Simulation summary

When the (11-20) surface of CoCu in P-6m2 (9.9 Å film) is calculated with MEAM (force field), the surface formation energy is 1.69 J/m².
We ran DFT (PBEsol) on a rock-salt ScN(001) slab (slab thickness = 11.3 Å) (remark: doubtful: it includes the strain energy of another functional's geometry) and found that its surface formation energy is 1.38 J/m².
When a beta-CsCl(110) slab (slab thickness = 22.5 Å) is calculated with PET-OMat-S+D3(BJ) (machine-learned potential), the surface formation energy is 0.26 J/m².
When the (10-11) surface of NiAl4 in R-3m (9.8 Å film) is calculated with DFT (PBE), the surface formation energy is 1.07 J/m².
We ran EAM (force field) on the (100) surface of PtAu5 in C2/m (21.2 Å film) and found that its surface formation energy is 0.33 J/m².
We ran DFT (r2SCAN) on a L12 MgAg₃(111) slab (slab thickness = 7.1 Å) and found that its surface formation energy is 0.93 J/m².
When the (100) surface of SnGeO4 in P-421m (6.9 Å film) is calculated with DFT-LDA (remark: doubtful: it includes the strain energy of another functional's geometry), the surface formation energy is 1.49 J/m².
When a TaNbC(112̄0) slab in P3m1 (slab thickness = 7.8 Å) is calculated with DFT (PBEsol) (remark: doubtful: it includes the strain energy of another functional's geometry), the surface formation energy is 3.53 J/m².
When an ordered Ga₀.₅In₀.₅P₀.₅Sb₀.₅(112̄0) slab in R3m (slab thickness = 8.5 Å) is calculated with MACE-MPA-0 (machine-learned potential), the surface formation energy is 0.46 J/m².
When an α-LiAlO₂(112̄0) slab (slab thickness = 5.7 Å) is calculated with revPBE (remark: doubtful: it includes the strain energy of another functional's geometry), the surface formation energy is 1.99 J/m².
When a Li₃GaAl₂O₆(100) slab in C2/m (slab thickness = 13.0 Å) is calculated with SevenNet-0 (machine-learned potential), the surface formation energy is 1.82 J/m².
We ran PET-OMat-S (machine-learned potential) on a C54 TiSi₂(100) slab in Fddd (slab thickness = 6.0 Å) and found that its surface formation energy is 2.01 J/m².
We ran DFT (PBEsol) on a bronze-phase TiO₂(100) slab (slab thickness = 5.8 Å) and found that its surface formation energy is 0.48 J/m². In the lab, TiO2 (rutile, P42/mnm) shows a mean surface energy of 2.2 J/m² (surface enthalpy).
We ran DFT (PBE) on the (010) surface of MgSn2O3 in P21/m (4.0 Å film) and found that its surface formation energy is 0.53 J/m².
When an ordered Hf₀.₇₅Zr₀.₂₅N(112̄0) slab in R3̄m (slab thickness = 8.0 Å) is calculated with DFT-LDA (remark: doubtful: it includes the strain energy of another functional's geometry), the surface formation energy is 3.37 J/m².
When an AlSb(110) slab (slab thickness = 8.7 Å) is calculated with SevenNet-l3i5+D3(BJ) (machine-learned potential), the surface formation energy is 0.68 J/m².
When an α-quartz SiO₂(0001) slab (slab thickness = 5.5 Å) is calculated with DFT-LDA (remark: doubtful: it includes the strain energy of another functional's geometry), the surface formation energy is 2.54 J/m². Experimentally, SiO2 (quartz, P3121) has a mean surface energy of 0.78 J/m² (powder).
We ran EAM (force field) on a Ni(111) slab (slab thickness = 12.0 Å) and found that its surface formation energy is 1.44 J/m². Measurements on Ni (Fm-3m) find a mean surface energy of 2.28 J/m² (crystal-vapor).
When the (10-10) surface of hexagonal ReB2 in P63/mmc (5.0 Å film) is calculated with MACE-MPA-0 (machine-learned potential), the surface formation energy is 2.50 J/m².
When the (110) surface of PtGa4 in Ccce (5.0 Å film) is calculated with rev-vdW-DF2 (remark: doubtful: it includes the strain energy of another functional's geometry), the surface formation energy is 0.71 J/m².
When a Sc₂GaN₃(101̄0) slab in P3̄m1 (slab thickness = 5.4 Å) is calculated with DFT (PBE) (remark: doubtful: it includes the strain energy of another functional's geometry), the surface formation energy is 1.98 J/m².
We ran PET-MAD-S 1.6+D3(BJ) (machine-learned potential) on a ZnTe(110) slab (slab thickness = 19.7 Å) and found that its surface formation energy is 0.48 J/m². As measured, it has a surface energy of 0.56 J/m² ((110) face, fracture energy, fracture experiments).
When a B1 CdSe(110) slab (slab thickness = 4.0 Å) is calculated with DFT-LDA, the surface formation energy is 0.51 J/m².
When a rock-salt ZrN(001) slab (slab thickness = 11.5 Å) is calculated with DFT-LDA (remark: doubtful: it includes the strain energy of another functional's geometry), the surface formation energy is 1.80 J/m².
When the (001) surface of HfGa2 in I41/amd (6.3 Å film) is calculated with DFT (PBEsol), the surface formation energy is 1.51 J/m².
We ran rigid-ion Morse (force field) on the (100) surface of Sr2ZrTiO6 in I4/m (11.2 Å film) and found that its surface formation energy is 1.73 J/m².
When a vacancy-ordered double perovskite Rb₂TiCl₆(111) slab (slab thickness = 11.8 Å) is calculated with WC, the surface formation energy is 0.08 J/m².
When a RbAu(110) slab in Pm3̄m (slab thickness = 17.8 Å) is calculated with DFT (PBE), the surface formation energy is 0.15 J/m².
When a Bi₂O₂S(100) slab in I4/mmm (slab thickness = 5.7 Å) is calculated with PBE+D3(BJ) (remark: doubtful: it includes the strain energy of another functional's geometry), the surface formation energy is 1.07 J/m².
We ran DFT (PBE) on a L10 PdPt(101) slab in P4/mmm (slab thickness = 9.1 Å) and found that its surface formation energy is 1.42 J/m².
When a MnP-type NiSi(001) slab in Pnma (slab thickness = 11.2 Å) is calculated with DFT (PBE), the surface formation energy is 1.82 J/m².
When an ordered W₀.₂₅Mo₀.₇₅(010) slab in Cmmm (slab thickness = 8.9 Å) is calculated with PET-MAD-S 1.6 (machine-learned potential), the surface formation energy is 3.11 J/m².